Simulation summary

Task: estimate the DFT (PBE) result for a (111)-oriented L12 Ni3Ga surface (4.1 Å film).
Answer: mean nearest-neighbour (NN) spacing 2.457 Å, distance between the top and bottom atomic planes of the slab 2.377 Å and minimum atomic pair distance r_min 2.428 Å

Q: What does rSCAN give for Rh2Bi (No. 225)?
A: The near-Fermi-level density of states (DOS, window half-width ≈ 0.4 eV) is 0.471 states/eV per atom.

Q: What does DFT (PBE) give for a (110)-oriented PtPdCo2 surface (No. 47) (6.5 Å film)?
A: The net magnetic moment μ is 1.20 μB per atom.

Q: What does DFT (PBE) give for a chromium-on-vanadium substitution (Cr_V) in ScVSi2S2 (No. 99) (1 in 4)?
A: The near-Fermi-level density of states (DOS, window half-width ≈ 0.4 eV) is 0.415 states/eV per atom, the spin polarisation in the vicinity of the Fermi level is 33.84 %, the M_tot per cell is 3.729 Bohr magnetons and the largest single-site spin moment (m_max) is 2.198 Bohr magnetons.

Task: estimate the PET-OMat-S (machine-learned potential) result for Ni4AgCuSnSb (I-4m2).
Answer: bulk modulus B0 136 GPa

Task: estimate the PBE+D3(BJ) result for LaSb2 (No. 64) (remark: doubtful).
Answer: near-Fermi-level density of states (DOS, window half-width ≈ 0.4 eV) 0.397 states/eV per atom

Task: estimate the DFT (PBEsol) result for EuF2 (Fm-3m).
Answer: near-Fermi-level density of states (DOS, window half-width ≈ 0.4 eV) 0.360 states/eV per atom, spin polarisation in the vicinity of the Fermi level 92.24 % and largest single-site spin moment (m_max) 6.664 Bohr magnetons

Task: estimate the r2SCAN meta-GGA result for the (100) surface of Ti3MoSi2C6 (C2) (14.5 Å film).
Answer: vacuum work function 3.84 eV